formula; symmetry; system; functional; average nearest-neighbor distance ⟨d_NN⟩ [Å]; separation of the film's two opposite outermost atomic planes [Å]; minimum distance between any two atoms [Å]
AuAgIn; I4mm; (1 0 0) facet, thickness t = 10.7 Å; DFT (r2SCAN); 2.861; 9.254; 2.837